First-principles data

compound; space group; functional; result
C₁₄H₂₀CuN₄O₁₂Zn; P1̄; r2SCAN+rVV10; "Pugh's ductility index (B/G) 3.37; longitudinal acoustic velocity 4.10 km/s; shear-wave speed cs 1.89 km/s; Debye velocity 2.13 km/s; Debye temperature θD 306 K; minimum lattice thermal conductivity κ_min 1.0 W m-1 K-1"
C₂H₄CdN₈O₂; P1̄; DFT (r2SCAN); r²SCAN bandgap excluding SOC 3.95 eV